Calculated properties

Formula	Symmetry	Functional	Remark	Maximum zone-center phonon frequency (no LO-TO splitting) [1/cm]
CuGa₂	#123	r2SCAN	without LO-TO splitting	243